Computed values

DFT-PBEsol gives interstitial H at the Σ3 (112)[1-10] symmetric tilt grain boundary in diamond-cubic Si (q = 0, boundary area per solute 1.45 nm²) (remark: not checked against measurements) a segregation energy from an interstitial site in bulk Si (negative if bound) (most stable site) of -0.34 eV.